DFT results

- ZrSnTe4 (Cmc21), sheet, 2 layers: HSE06+D3(BJ) VBM depth below vacuum 4.84 eV
- NiNb2S4Se2 (C2/m), two-dimensional (2D) nanosheet, 1 layer: PET-OMat-S (machine-learned potential) (remark: doubtful: it includes the strain energy of another functional's geometry) enthalpy of formation -0.77 eV atom⁻¹